CH3 adsorbed on α-quartz SiO2(0001) with 9.7 geminal silanols per nm², coverage 0.70 per nm², intact by r²SCAN+rVV10 => nearest nonbonded approach of adsorbate H to surface O 2.64 Å, largest Δr(C–H) upon adsorption 0.001 Å